First-principles data

Ni3Ge [I4/mmm, #139], (100)-oriented surface, 7.2 Å film; r²SCAN; surface energy: 2.0 J/m2
tin sesquiselenide [R-3c, #167]; PET-MAD-S 1.6 (machine-learned potential); formation energy: -0.3 eV/atom
Ti5Ta5W2 [C2/m], neutral Ti-on-Ta antisite (site 1 of 3), 36-atom cell, from the pure elements; r2SCAN+SOC (remark: doubtful: it includes the strain energy of another functional's geometry); formation energy: 0.2 eV
Ga2BN3 [Imm2, #44], (100)-oriented surface, 7.4 Å film; HSE12s; ionization energy: 6.2 eV
Ti2CrIr [P4/mmm, #123]; vdW-DF2; density of states within about 0.4 eV of the Fermi level: 0.872 states/eV per atom
Mg5Rh6Sn [C2/m, #12], neutral vacant rhodium site (next to 6 Mg and 2 Sn), 36-atom cell, from the pure elements; PET-MAD-S 1.6 (machine-learned potential); formation energy: 1.2 eV
GeBi2Te4 [R-3m, #166]; DD-r2SCANH; computed widest gap near the Fermi level: 0.930 eV; computed gap between filled and empty levels: 0.930 eV; vs measured: band gap 0.2 eV (0 K)
Sc3CoZn2 [P4/mmm, #123], neutral scandium-on-cobalt antisite, 24-atom cell; r²SCAN; density of states within about 0.4 eV of the Fermi level: 0.726 states/eV per atom; spin polarisation near the Fermi level: -2.44 %; largest spin moment on one atom: 1.391 μB
Cd2HgSSe2 [P3m1, #156], (11-20)-oriented surface, 10.6 Å film; r2SCAN+SOC; electron affinity: 4.5 eV
InGaB2P4 [P1]; r2SCANh; computed band gap: 1.0 eV
Ca2Pd6Sb [C2/m, #12], (100)-oriented surface, 9.5 Å film; v2-sregTM; work function: 3.9 eV
CaGe2As2 [R-3m, #166], nanosheet, 3 layers; rVV10; ionization energy: 4.0 eV
MgYCuP2 [P3m1, #156], (11-20)-oriented surface, 12.0 Å film; WC; ionization energy: 3.7 eV
MgS2 [R-3m], (11-20) surface, 5.9 Å film; HSE06@PBE; computed smallest direct gap: 2.392 eV
CaLaPdAu [F-43m, #216], (110)-oriented surface, 10.2 Å film; r²SCAN; mean distance to the nearest neighbour: 2.941 Å; distance between the film's outermost nuclei: 7.922 Å; shortest distance between two atoms: 2.873 Å
ZrCr2Al4 [I4/mmm, #139], (101)-oriented surface, 3.9 Å film; HSE; computed band gap: 0.0 eV